r²SCAN with semicore states gives an In atom (bonded to 5 O at 2.08 to 2.19 Å) in amorphous In-Ga oxide (In:Ga = 3:1) (defect-free, quenched sample 5) (remark: such values missed their lab check, which had only other elements; a learned potential made the glass) a nuclear quadrupole interaction constant C_Q(¹¹⁵In) of 242 MHz.
r2SCAN gives polar orthorhombic (Pca21) ZrO2 with Sc on 12.5% of the cation sites and W on 6.25% of the cation sites (stress-free, one quasi-random Zr26Sc4W2O64 cell) (remark: not checked against measurements) a mean electronic dielectric constant of 5.09.
ωB97M-V//ωB97X-D3(BJ) gives the gas-phase dissociation NbO(OH)(OiPr)2⁺ → NbO(OH)(OiPr) + OiPr⁺ (rearranged) (remark: not checked against measurements) a dissociation energy at 0 K of 0.92 eV.
HSE06 gives a germanium–manganese defect pair (GeGa–MnGa) in wurtzite gallium nitride in P6₃mc (charge 0, spin 5/2, about C1 symmetry, nucleus: Ga with 4 N at 1.91 to 1.96 Å, 3.18 Å from the atom with the most spin, the lower in isotropic coupling's size of 2 such) (remark: the isotropic part lacks core polarization) a gallium-69 contact hyperfine constant of 8.45 MHz and a ⁶⁹Ga anisotropic hyperfine parameter b (A∥ = a + 2b) of 0.64 MHz.
r²SCAN with a full core hole gives an O atom (neighbours Ga at 1.81 Å (which has 5 O), Ga at 1.91 Å (5 O), Zn at 1.94 Å (5 O)) in amorphous InGaZnO_x (In/Ga/Zn molar ratio 1/4/1) (no defects, quench #4, broadening = 1 eV, energy calibrated to expt. ZnO peak) (remark: not checked against measurements; a learned potential made the glass) an oxygen K-edge photoabsorption cross section at peak 1 of 3 of 0.96 Mb, an absolute height of the 2nd of 3 peaks in the oxygen K-edge absorption spectrum of 1.03 Mb and an O K-edge NEXAFS cross section at the 3rd of 3 maxima of 0.81 Mb.
HSE06 + one-dimensional multiphonon theory gives a native oxygen interstitial (Oᵢ) in hexagonal lanthanum oxide (μ_tot(q = +1) = 1 μB, μ_tot(q = 0) = 0 μB) (remark: one charge is never the lowest (negative U); the host also self-traps holes; from an extrapolated curve; other routes probably dominate; such values missed their lab check badly, and real capture can be far faster) a hole capture cross section by direct multiphonon emission at 300 K for the defect in charge state 0 of 3.4e-19 cm², a hole capture cross section by direct multiphonon emission at 150 K for the defect in charge state 0 of 1.1e-19 cm², a hole capture cross section by direct multiphonon emission at 450 K for the defect in charge state 0 of 5.4e-19 cm², a direct multiphonon hole capture coefficient at 300 K for the defect in charge state 0 of 2.6e-12 cm³/s and an E_a(σ_p) near 300 K, q = 0 before capture of 0.04 eV.
PBEsol on HSE06 geometries predicts that Si on Hf's site next to W on Hf's site in HfZrO4 in Pc (polar orthorhombic phase, Hf and Zr in alternate (001) planes, charge -1, spin 3/2, about C1 symmetry, nucleus: Hf with 7 O at 2.04 to 2.31 Å, 3.44 Å from the atom with the most spin) has an integrated spin magnetization in the atom's Voronoi volume of 0.013 electrons.
optB86b-vdW on r²SCAN geometries gives vacancy-mediated osmium diffusion in cubic RuTi in Pm3̄m (occupying the Ti lattice site, associated with a missing Ti atom) (remark: the same calculation in r2SCAN missed its lab check; may not be converged with the cell's size; an upper bound) a Q at fixed vacancy concentration of 2.71 eV.
PBEsol predicts that an isolated Ag adatom at a close-packed step edge of Ir(100) has an E(step foot) − E(terrace) of -0.213 eV.
HSE06 gives hydrogen interstitial defect in a-In-Mg-O, In/Mg = 5/1 (sample #4, 145 atoms) (remark: a learned potential made the glass; the activation energy is too high, to judge by measurements on In-Ga-Zn oxides) an effective long-range hopping barrier with the deepest site as energy zero, charge +1 of 1.09 eV.
ωB97X-D3(BJ) gives the abstraction SnCl₄(g) + GeH₃(g) → SnCl₃(g) + GeH₃Cl(g) a Hirshfeld atomic charge of tin in product 1 of 0.51 e, an interatomic distance R(Ge-Cl) of the newly created bond in the second product of 2.15 angstrom, a Mayer bond order of the second product's new germanium–chlorine bond of 1.01 and a Hirshfeld (stockholder) charge on the second product's Ge atom of 0.33 e.
optB88-vdW//rev-vdW-DF2 predicts that the reaction Si2H6* + I* → SiH3SiH2* + HI* on Si-terminated Mo3Si(110) precovered with 5.9 I per nm² (1.35 nm² cell) (remark: the same calculation in rev-vdW-DF2 missed its lab check on clean surfaces' barriers; it may split as it lands; the barrier may be too high, as the path starts above the reactants' lowest state; the layer rearranges into a higher form than its reference, and a lower one may exist) has an E_act vs. separately adsorbed reactants of 1.51 eV.
r2SCAN gives an O atom (bonded to 2 Ga and 2 Zn; 2.78 Å from the defect) at interstitial H (charge -1; as a hydroxyl; nearest metals Ga at 2.4 Å, Ga at 2.4 Å, Zn at 2.6 Å, Ga at 3.2 Å and Ga at 3.3 Å) in amorphous InGaZnO4 (cooled at 3 K/ps) (remark: not checked against measurements; a learned potential made the glass; it may ionize in a larger cell; metals trap two of the electrons, and in HSE06 such forms are almost never as stable as charge +1; without the cell's charged background, about 0.2 eV higher per unit of positive charge; with the core hole its sign may differ) a ΔE_B(O 1s, initial state) with respect to the pristine-film O average of 0.08 eV and an initial-state ΔBE(O 1s) vs. the same atom without the defect of 0.05 eV.
G0W0@ωB97X-D3(BJ)//ωB97X-D3(BJ) predicts that gaseous SeO(OH)2 (name: dihydroxooxoselenium) has a BE of occupied level 1 (levels counted from the highest, degeneracies grouped) of 11.1 eV, a BE of occupied level 2 (levels counted from the highest, degeneracies grouped) of 11.5 eV, a BE of occupied level 3 (levels counted from the highest, degeneracies grouped) of 12.7 eV, a BE of occupied level 4 (levels counted from the highest, degeneracies grouped) of 13.2 eV, a BE of occupied level 5 (levels counted from the highest, degeneracies grouped) of 13.5 eV and a BE of occupied level 6 (levels counted from the highest, degeneracies grouped) of 15.4 eV.
PBEsol ΔSCF on r²SCAN+rVV10 geometries gives a C atom (bonded to O and Co, and to Rh of the surface; one of 3 alike) of intact adsorbed Co(CO)3(NO) on adsorbate-free Rh(111) (coverage 1.01 × 10¹⁴ cm⁻²) (remark: not checked against measurements; at best metastable, as a reacted form is lower) a C 1s BE shift (adsorbate-free surface WF added, ref. C bound to O and Co in Co(CO)₃(NO) gas) of -2.68 eV.
a collision-limit estimate on ωB97M-V//PBE0-D3(BJ) gives the gas-phase reaction Mo(CO)5(PF3) → Mo(CO)5 + PF3 (remark: not checked against measurements) a log10(k∞,max/s⁻¹) at 200 °C of 1.6, a log10(k∞,max/s⁻¹) at 300 °C of 4.6 and a log10(k∞,max/s⁻¹) at 400 °C of 6.7.
HSE06 predicts that an iron–lithium defect pair (Fe(Ga)–Liᵢ) in monoclinic gallium oxide (charge +1, spin 5/2, on the Ga site with 6 O at a mean 2.00 Å, about C1 symmetry, nucleus: Fe with 6 O at 1.94 to 2.15 Å, part of the defect and with the most spin) (remark: transition-metal guests' couplings missed their lab check; the orbital term is left out, and may be large) has a principal value of A(⁵⁷Fe) closest to zero of -20.6 MHz, a ⁵⁷Fe hyperfine principal value of intermediate magnitude of -20.9 MHz, a largest-magnitude principal component of A(⁵⁷Fe) of -20.9 MHz and a core polarisation contribution to the ⁵⁷Fe Fermi contact coupling of -30.1 MHz.
DD-RSH-CAM predicts that rhenium replacing cadmium (ReCd) in wurtzite cadmium sulfide in P6₃mc has a luminescence band width at 300 K for capture of an electron by the defect with charge +2 of 0.32 eV.
r2SCAN predicts that an In atom (with a share of the trapped electrons; neighbours O at 2.10, 2.15 and 2.34 Å; nearest metal In at 2.91 Å; 3.73 Å from the defect) at interstitial H (charge -1; as a hydroxyl; nearest metals Zn at 2.4 Å, In at 2.5 Å, Zn at 2.6 Å, In at 2.7 Å and Zn at 2.7 Å) in a-In-Zn-O (cation ratio In:Zn = 1:2) (remark: such values missed their lab check, which had only other elements; a learned potential made the glass; it may ionize in a larger cell; metals trap two of the electrons, and in HSE06 such forms are almost never as stable as charge +1) has a nuclear quadrupole interaction constant C_Q(¹¹⁵In) of 310 MHz and an electric field gradient asymmetry parameter of 0.48.
HISS gives interstitial H near the interface of amorphous Al2O3 on SnO(001) (distance 0.0 Å into SnO from interface 1, bonding: 1 O at q = +1, 1 Sn at q = -1) (remark: one site in one model; one charge is only metastable; includes a wider rearrangement of the stack; the H stays a proton, with its electrons on the stack's own atoms; the same calculation in HSE06 missed its lab check) an E(+1/0) − E_V, with E_V of SnO of 0.80 eV.
r2SCAN gives a Ga atom (bonded to 4 O; 3.13 Å from the defect) at an O vacancy (charge +2; the missing O was bonded to 3 Ga; nearest metals Ga at 1.9 Å, Ga at 2.2 Å, Ga at 2.6 Å, In at 2.8 Å and Ga at 3.1 Å) in amorphous In-Ga oxide (In:Ga = 1:2) (remark: such values missed their lab check; a learned potential made the glass; includes a lasting rearrangement of the glass) a gallium-71 quadrupolar coupling C_Q of 25.0 MHz and an electric field gradient asymmetry parameter of 0.71.
r²SCAN+rVV10 predicts that the etch step *Zn + *SH + HF(g) + NH3(g) → *Zn-F + H2S(g) + NH3(g) (HF turning SH into H2S, with NH3 as the proton's relay) on (110) surface of zinc-blende ZnS with a H₂S coverage of one per top Zn, one third of it dissociated into SH and H (surface unit cell of 1.22 nm²) (remark: not checked against measurements) has a co-adsorption energy of both molecules before reaction (negative if bound) of -1.38 eV and an energy of the separated products relative to the separated reactants of 0.05 eV.
HISS gives the N_O substitutional defect near the SiO₂/GaN interface, polar-face model (SiO₂/GaN interface #1 (Ga-polar, (0001)), 1.3 Å on the amorphous SiO₂ side, bonded to 1Ga+1Si) (remark: one site in one model; includes a wider rearrangement of the stack; the same calculation in HSE06 missed its lab check) an effective U for charge state +1 of 0.58 eV.
r²SCAN molecular dynamics gives one impact of a neutral 25 eV C atom on β-Si₃N₄(0001) (clean, reconstructed surface) (perpendicular impact, aimed 1.78 Å laterally from a N atom 0.8 Å beneath the top and 0.46 Å from a Si atom 1.9 Å beneath the top, 0 K slab, at the instant of greatest force on the projectile) (remark: one trajectory, not a mean) a force on the incident particle of 79.6 eV/Å, a projectile–nearest Si distance of 1.18 angstrom, a projectile depth below the topmost host atom (negative if above) of 0.86 angstrom and an instantaneous projectile kinetic energy of 3.00 eV.
r2SCAN gives a Ga atom (bonded to 4 O; 3.62 Å from the defect) at an O vacancy (charge +2; the missing O was bonded to 3 Ga; nearest metals Ga at 2.0 Å, Ga at 2.0 Å, Ga at 2.3 Å, Ga at 2.8 Å and Ga at 3.0 Å) in a-In-Ga-O (cation ratio In:Ga = 1:5) (remark: such values missed their lab check; a learned potential made the glass) a gallium-71 quadrupolar coupling C_Q of 17.6 MHz and an electric field gradient asymmetry parameter of 0.07.
optB88-vdW//rev-vdW-DF2 gives Al(CH₂CHCH₂)(C₂H₅)₂* → Al(C₂H₅)₂* + CH₂CHCH₂* on Al-terminated NiAl(100) (remark: the same calculation in rev-vdW-DF2 missed its lab check) an activation energy from the adsorbed reactant of 0.16 eV and a transition-state energy referenced to the vapour-phase reactant of -2.73 eV.
r²SCAN+rVV10 predicts that the etch step (*O)3SiF + HF(g) + H2O(g) → (*O)2SiF2 + *OH + H2O(g) (HF breaking the Si-O back bond, with H2O as the proton's relay) on amorphous SiO₂ terminated with free OH groups at 1.4 per nm² (at the Si atom initially bonded to one F (1.58 Å) and three O (1.63, 1.63, 1.65 Å), 1.65 Å bond cleaved, 1.45 nm² surface cell) (remark: not checked against measurements; one patch of a glass that a learned potential made; one site of one small amorphous model; the surface is metastable, as it has a lower form) has a co-adsorption energy of the two reactant molecules (negative if bound) of -1.20 eV and a reaction energy ΔE at the most favourable site found (isolated reactants to isolated products) of -2.17 eV.
r2SCAN predicts that the recoil ejection of Cl from the surface of Cl/Al(110) at a coverage of 2.2 atoms/nm² (outermost Cl coordinated to 1 Al of the surface, kicked straight out along the normal, lateral cell area 0.90 nm², 0 K) (remark: this method missed its lab check on differences between elements' cohesive energies) has a single-point removal energy of neutral Cl with no geometry optimization of 3.79 eV.
PBE0-D3(BJ)//ωB97X-D3(BJ) gives the homogeneous gas-phase protolytic reaction between MoHCl₃ and H₂ producing MoH₂Cl₂ and HCl (remark: the same calculation in ωB97M-V missed its lab check on transition metals' reaction enthalpies) an enthalpy change of the reaction at 298 K of 130.5 kJ mol⁻¹.
ωB97M-V/SMD//B3LYP-D4 predicts that the reaction Si(OH)₃-OAl(OH)₂(H₂O) + H₃PO₄ (aqueous Si–O cleavage, Al silicate cluster model) (with 3 extra explicit water molecules and 1 M etchant, via an associative route) (remark: this method missed its lab check; the metal has fewer neighbors than in many solids, so may react far more easily than its film; the metal may hold too few waters; forms with a further bridge, which can be much lower, were left out) has a gas-phase electronic component of the free-energy barrier at 25 °C of -130.0 kJ mol⁻¹, an implicit-solvent correction to the activation free energy at 25 °C of 192.5 kJ mol⁻¹, a ZPE part of the Gibbs barrier (25 °C) of -2.2 kJ mol⁻¹, a thermal enthalpy contribution to the Gibbs free energy of activation at 25 °C of -1.9 kJ mol⁻¹ and an entropic component of the activation free energy (−TΔS, 25 °C) of 3.6 kJ mol⁻¹.
r²SCAN+rVV10 predicts that a free-standing (010) slab of polar orthorhombic (Pca21) HfO₂ with 6 cation layers (polar axis c, 2×1 cell, bare, doped with 2 Al for Hf and 1 O vacancy per 53 Å² cell, dopants in the outermost cation layer at the face with the higher vacuum level before doping) (remark: this method missed its lab check; the doped film is only metastable with the dopants in the middle) has a dopant site energy relative to the mid-film position (negative = more stable) of -0.558 eV per Al.
BEEF-vdW on rescaled rev-vdW-DF2 geometries gives B out-diffusion at Al-terminated Al₃Ti(110) (1.4 B/nm², most stable site at 2.15–5 Å depth → most stable site at depth ≤ 2.15 Å) (remark: not checked against measurements) an overall classical barrier height (ZPE excluded) of 1.15 eV.